Computed values

We ran GGA-PBE on a (001) film of ScAg2 (about 14 Å thick, with Zn for the outermost Ag) and found that its DOS near E_F (about ±0.2 eV) is 0.753 states/eV per atom.

When the (001) surface of MnCoSi [Pnma] (thickness t = 10.2 Å) is calculated with GGA-PBE, the DOS near E_F (about ±0.2 eV) is 0.773 states/eV per atom, the spin polarization near E_F is -44.44 % and the maximum site-projected spin moment is 3.657 Bohr magnetons.

When the (10-10) surface of TiCoSi [P-62m] (thickness t = 20.9 Å) is calculated with DFT-LDA, the workfunction is 4.01 eV.

When the (111) surface of NiSi2 [Fm-3m] (thickness t = 15.7 Å) is calculated with GGA-PBE, the avg. NN distance r_NN is 2.339 Å, the separation of the film's two opposite outermost atomic planes is 13.92 Å and the minimum interatomic distance is 2.318 Å.

When a (110) film of BeNi (about 11 Å thick, with Ga for the outermost Be) is calculated with GGA-PBEsol, the theoretical E_gap is 0.00 eV.

We ran rSCAN on a neutral S-on-Mo antisite in ZrMoS4 [Pmma] (24-atom cell) and found that its DOS near E_F (about ±0.4 eV) is 0.437 states/eV per atom.

We ran SevenNet-0 (machine-learned potential) on VCrSe2 [P-3m1] (remark: not the ground state) and found that its wavenumber of the lowest-lying optical phonon at the Brillouin zone centre (negative if imaginary) is 132.5 1/cm.

When SbTaO4 [Pnna] is calculated with GGA-PBE, the ΔH_f is -2.22 eV atom⁻¹.

When the (010) surface of LaTaO4 [Cmc2_1] (thickness t = 22.5 Å) is calculated with MACE-MPA-0 (machine-learned potential), the surface energy per unit area is 0.69 J/m².

When Al2B3N5 [C2] is calculated with PET-OMat-S (machine-learned potential), the ΔH_f is -1.09 eV atom⁻¹.

When the (100) surface of rutile GeO2 (thickness t = 11.1 Å) is calculated with HSE06@PBE, the ionisation energy is 9.78 eV.

When Ru2CoCuAl2 [Cmmm] is calculated with GGA-PBE, the DOS near E_F (about ±0.2 eV) is 0.815 states/eV per atom, the spin polarization near E_F is -21.56 % and the maximum site-projected spin moment is 1.183 Bohr magnetons.